Calculated properties

Calculations on an O atom (bonded to 1 Ga and 3 Zn at 1.89 to 2.01 Å) in amorphous gallium-zinc oxide (1:2 Ga:Zn) (melt-quench model no. 5, without defects) with r2SCAN with semicore states (remark: such values missed their lab check; a learned potential made the glass) yield a ¹⁷O quadrupolar coupling constant C_Q of -2.31 MHz.
With HSE06 on r2SCAN geometries, we obtain for an O atom (bonded to 1 In, 1 Ga and 1 Zn; 1.85 Å from the defect) at interstitial H (charge +1; as a hydroxyl; nearest metals Ga at 2.6 Å, In at 2.7 Å, In at 2.8 Å, In at 2.9 Å and Zn at 3.3 Å) in amorphous multicomponent oxide with In, Ga and Zn cations in a mole ratio of 5:1:6 (remark: such values missed their lab check; a learned potential made the glass) a ¹⁷O quadrupolar coupling constant C_Q of 3.46 MHz.
With LAK on r2SCAN geometries, we obtain for an O atom (bonded to 2 In and 2 Zn; 3.71 Å from the defect) at an O vacancy (charge +2; the missing O was bonded to 1 In and 3 Zn; nearest metals Zn at 2.3 Å, Zn at 2.3 Å, Zn at 2.5 Å, In at 2.5 Å and Zn at 3.1 Å) in amorphous indium-zinc oxide (1:3 In:Zn) (remark: such values missed their lab check; a learned potential made the glass; includes a lasting rearrangement of the glass; the sign means little, as η is near 1) a ¹⁷O quadrupolar coupling constant C_Q of 2.02 MHz.
With LAK on r2SCAN geometries, we obtain for an O atom (bonded to 3 Ga; 2.97 Å from the defect) at an O vacancy holding one H (charge +1; as H on metal; the missing O was bonded to 1 Ga and 2 Zn; nearest metals Zn at 1.6 Å, Zn at 1.9 Å, Ga at 2.8 Å, Ga at 3.2 Å and Ga at 3.4 Å) in amorphous gallium-zinc oxide (1:1 Ga:Zn) (remark: such values missed their lab check; a learned potential made the glass; includes a lasting rearrangement of the glass) a ¹⁷O quadrupolar coupling constant C_Q of 4.52 MHz.
Calculations on an O atom (bonded to 4 Zn at 1.91 to 2.26 Å) in amorphous indium-zinc oxide (1:5 In:Zn) (melt-quench model no. 5, without defects) with r2SCAN with semicore states (remark: such values missed their lab check; a learned potential made the glass) yield a ¹⁷O quadrupolar coupling constant C_Q of -2.06 MHz.
With r2SCAN with semicore states, we obtain for an O atom (bonded to 2 In and 2 Zn at 2.01 to 2.15 Å) in amorphous multicomponent oxide with In, Ga and Zn cations in a mole ratio of 1:1:4 (melt-quench model no. 5, without defects) (remark: such values missed their lab check; a learned potential made the glass) a ¹⁷O quadrupolar coupling constant C_Q of 1.86 MHz.
Calculations on an O atom (bonded to 1 In, 1 Ga and 1 Zn; to 1 In, 1 Ga and 2 Zn without the defect; 2.91 Å from the defect) at an O vacancy holding two H (charge +2; as one H on metal and a hydroxyl; the missing O was bonded to 1 In and 2 Zn; nearest metals Zn at 1.9 Å, Zn at 2.0 Å, In at 2.1 Å, In at 3.3 Å and Ga at 3.4 Å) in amorphous In-Ga-Zn oxide (In:Ga:Zn = 3:1:2) with r2SCAN (remark: such values missed their lab check; a learned potential made the glass) yield a ¹⁷O quadrupolar coupling constant C_Q of 4.46 MHz and a η (EFG) of 0.63.
With r2SCAN, we obtain for an O atom (neighbours Ga at 1.89 Å (which has 4 O), Ga at 1.92 Å (4 O), Zn at 2.10 Å (4 O); 1.84 Å from the defect) at an O vacancy holding one H (charge +1; as H on metal; the missing O was bonded to 2 Ga and 1 Zn; nearest metals Ga at 1.7 Å, Zn at 2.2 Å, Ga at 2.2 Å, Zn at 2.8 Å and Ga at 3.2 Å) in amorphous In-Ga-Zn oxide (In:Ga:Zn = 2:3:1) (remark: such values missed their lab check; a learned potential made the glass; includes a lasting rearrangement of the glass) a ¹⁷O quadrupolar coupling constant C_Q of 3.86 MHz and a η (EFG) of 0.34.